Computed values

rhombohedral Ca₄Mn₂RuO₉ (R3, #146); r2SCAN+U; net moment: 0.0 μB per atom
Lu(OH)3 (R3c); r2SCAN+D4; net moment: 0.0 μB per atom
monoclinic AgAuF₅ (P2/c, #13); r2SCAN; net moment: 0.0 μB per atom
tetragonal GdTl₄SbTe₂ (I4/mcm, #140); r2SCAN; net moment: 0.0 μB per atom